First-principles data

[r2SCAN meta-GGA] Mg2RuSi2 in C2/m: density = 4.17 g/cm³, cohesive energy = 4.13 eV/atom, states at Fermi level = 0.333 per eV per atom
[r2SCAN meta-GGA] Li8SiO6 in P63cm: shear modulus = 62 GPa, Young's modulus = 149 GPa
[HSE06+D3] beta-Sb2O3: theoretical least direct gap = 2.72 eV, density = 6.14 g/cm³, energy above competing phases = -20 meV/atom; vs experiment: optical gap 3.3 eV (orthorhombic), density 5.67 g/cm³ (valentinite)
[Eliashberg theory (on r²SCAN's linear response, with PBEsol's spin-orbit correction)] Hf2NbTe2 in I4/mmm: Sommerfeld coefficient γ in r2SCAN, with any correction for spin-orbit coupling = 7.41 mJ/(mol K²), superconducting temperature by anisotropic Eliashberg theory in r2SCAN, with any correction for spin-orbit coupling = 0.2 K, electron-phonon coupling λ = 0.378, superconducting temperature by isotropic Eliashberg theory in r2SCAN, with any correction for spin-orbit coupling = 0.1 K, London penetration depth without defects in r2SCAN, with any correction for spin-orbit coupling = 68 nm, coherence length without defects in r2SCAN, with any correction for spin-orbit coupling = 3282 nm
[Boltzmann equation in r²SCAN+rVV10, with Mg's mass set to 65.4] ZnMgSe2 in P-4m2, temperature: 300, mass of: Mg, mass: 65.4: share of the lattice thermal conductivity that is tunnelling between modes at 300 K by the Boltzmann equation in r2SCAN, with one element's mass changed = 0.61 %, share of the heat-carrying phonons' scattering that is by four-phonon collisions at 300 K by the Boltzmann equation in r2SCAN, with one element's mass changed = 15.4 %, free path beyond which half of the heat is carried at 300 K by the Boltzmann equation in r2SCAN, with one element's mass changed = 92.8 nm, lattice thermal conductivity along a at 300 K by the Boltzmann equation in r2SCAN, with one element's mass changed = 14.84 W/(m K), lattice thermal conductivity along b at 300 K by the Boltzmann equation in r2SCAN, with one element's mass changed = 14.84 W/(m K), lattice thermal conductivity along c at 300 K by the Boltzmann equation in r2SCAN, with one element's mass changed = 13.29 W/(m K)
[HSE06 hybrid DFT] Ag3PTe4 in Pmn21: theoretical least direct gap = 0.64 eV
[r2SCAN meta-GGA] ZnIrHf in Cmcm, (021)-oriented surface: work function = 3.6 eV
[linear response in r²SCAN] CrB-type ScSi: electron-phonon coupling λ = 0.24
[HSE06 hybrid DFT] CsLa2AgS4 in Cmcm: theoretical band gap = 2.4 eV
[r²SCANh, of the electrons alone, at long wavelengths] Na2TiTeO6 in R3: birefringence = 0.318, refractive index = 1.847
[r2SCAN meta-GGA] Ba3CdTa2O9 in P-3m1, (01-12) surface: ionization energy = 5.8 eV
[r²SCAN+D4, with independent particles] Bi8S3 in R-3m: film's extinction coefficient k at 193 nm = 1.46, film's refractive index n at 193 nm = 0.80
[r2SCAN meta-GGA] Al4CdAs4Se in R3m: density = 4.18 g/cm³, energy above competing phases = 11 meV/atom, cohesive energy = 3.59 eV/atom
[r²SCAN+rVV10] MgHg4S5 in I-4m2: density = 6.57 g/cm³, energy above competing phases = 50 meV/atom, cohesive energy = 2.50 eV/atom
[r²SCAN+rVV10] La6TcCo in P-31m: formation energy = 0.0 eV/atom
[r²SCAN+U] ScCu2O4 in C2/c: largest atomic moment = 0.63 μB, magnetisation = 0.00 T, lead of parallel spins over the best other order = -5 meV per magnetic atom